DFT results

brookite (TiO₂), (010) slab, O termination above Ti, from the bulk band edges | HSE06 | E_vac − E_CBM: 5.0 eV; vs experiment: TiO2 (phase not stated): electron affinity 4 eV